compound, system, functional, remark, result
"dimerized silicon (100)-(2×1) whose dimers each carry one hydrogen atom and one NH2 group, the latter always on the same side of the row", "reaction N-H* + AlMe3 → N-AlMe2* + CH4 (first ligand exchange), 1.18 nm² cell", HSE06-D3(BJ)//r2SCAN+rVV10 with a ωB97M-V cluster correction, not checked against measurements, adsorption energy E_ads of the reactant (negative = exothermic) -1.39 eV; energy of the separated products relative to the separated reactants -1.31 eV; reaction energy from isolated reactants to adsorbed products (before desorption) -1.52 eV; energy change on desorption of the product molecule (adsorbed → gas) 0.21 eV
α-cristobalite SiO2(101) with single silanols (one OH per surface Si) at 4.9 per nm², "reaction La-O-H* + Hf(NMe2)4 → La-O-Hf(NMe2)3* + HNMe2 (next cycle's ligand exchange; following O-H* + LaCp3 → O-La(C5H5)2* + CpH and then O-La(C5H5)2* + H2O → O-La(C5H5)(OH)* + CpH and then O-La(C5H5)(OH)* + H2O → O-La(OH)2* + CpH; the grafted La is bonded to two O and two OH of the surface), 1.63 nm² cell", rev-vdW-DF2//r2SCAN+rVV10, not checked against measurements; other bonds change too, E_ads before reaction (negative = bound) -2.32 eV
MgF2(110), "ligand transfer F* + BCl3 → Cl* + BFCl2, which hands Cl to a top Mg atom (originally bonded to 5 F), 1.58 nm² cell", RPBE//r2SCAN+rVV10, not checked against measurements, E_ads before reaction (negative = bound) 0.25 eV
"hydroxylated α-Al2O3(0001), with 5.1 terminal OH and 5.1 bridging OH per nm²", "etch step *Al + *OH + HF(g) → *Al-F + H2O(g) (HF turning OH into H2O), 1.37 nm² cell", rev-vdW-DF2//r2SCAN+rVV10, not checked against measurements, "E_ads before reaction (negative = bound) -0.84 eV; net reaction energy including product desorption, relative to the separated reactants -0.50 eV; reaction energy from the separated reactants to the adsorbed products, before desorption -1.34 eV; energy of the desorbed gaseous product relative to its adsorbed state 0.84 eV"
clean MgO(100) surface, "etch step CH3F(g) → CH3 (on 1 O) + F (on 1 Mg) (CH3F breaking its C-F bond), 1.41 nm² cell", r2SCAN+rVV10, not checked against measurements, adsorption energy E_ads before reaction (negative = exothermic) -0.43 eV; ΔE (separated reactants → product) -0.35 eV
4H-SiC(11-20) with all other sites capped by H, "reaction SiHCl3(g) → SiHCl2* + Cl* (dissociative adsorption; SiHCl2 goes to the C atom and Cl to the Si atom) at two bonded surface atoms (bare Si and bare C), 1.07 nm² cell", RPBE//r2SCAN+rVV10, not checked against measurements, "E_ads before reaction (negative = bound) 0.28 eV; reaction energy ΔE, separated reactants → product -0.90 eV"
β-Si3N4(0001) with 6.0 F and 6.0 NH per nm², "etch step (*N)2(*NH)SiF + CH3F(g) → (*N)2SiF2 + *NH(CH3) (CH3F breaking the Si-N back bond (to *NH)), 1.50 nm² cell", HSE06-D3(BJ)//r2SCAN+rVV10 with a ωB97M-V cluster correction, not checked against measurements, adsorption energy E_ads before reaction (negative = exothermic) -0.32 eV; ΔE (separated reactants → product) 2.03 eV
Si0.5Ge0.5(100)-2×1 capped with one F per dimer atom, "etch step F2(g) → F (on a further Ge) + F (on the site's own Ge), with none of the surface's bonds parted (the first reaction of F2 near the Ge-Si dimer bond of (*Ge)2(*SiF)GeF), 1.22 nm² cell", rev-vdW-DF2//r2SCAN+rVV10, not checked against measurements; one random arrangement of the alloy, E_ads before reaction (negative = bound) -0.13 eV